Task: estimate the r²SCAN+rVV10 result for Li3Cr2PaTe6 (C2/m).
Answer: magnetic moment on the chromium atom 3.63 μB and magnetic moment on the protactinium atom 0.81 μB

Task: estimate the r²SCAN result for Na6BaHg2 (P4/mmm).
Answer: volume 34.2 Å³ per atom